DFT results

[PW91] Cs2TeSe2 (Cmc21), +0.8% uniaxial strain along [010]: direction-averaged hole mass mh (harmonic mean) = 1.561 m_0
[GGA-PBEsol] tetragonal SrAl2HfO6 (P4/mmm): CBM effective mass = 0.54 m_0